Computed values

TlAg₂AlS₄ (I4̄, No. 82) / r²SCAN+rVV10 / D_calc 5.18 g/cm3 / energy relative to competing phases 27 meV per atom / cohesion energy 3.64 eV/atom
NaNi₃ScO₅ (P2/m, No. 10) / r²SCAN / average volume per atom 10.0 Å^3/atom
NbSiSe₄I₄ (P1̄, No. 2) / r²SCAN+rVV10 / ΔHf -0.47 eV/atom
Na₂YbHfF₈ (I4̄, No. 82) / r²SCAN / ΔHf -3.73 eV/atom
NaAgCuF₆ (C2/c, No. 15) / r²SCAN / average volume per atom 12.6 Å^3/atom
UNbN₂ (R3̄m, No. 166) / r²SCAN / average volume per atom 12.5 Å^3/atom
RbCr(CO3)(OH)2 (Cmcm) / r²SCAN+U / average volume per atom 11.7 Å^3/atom
Cs₂NbSBr₅ (I4mm, No. 107) / HSE / average volume per atom 36.8 Å^3/atom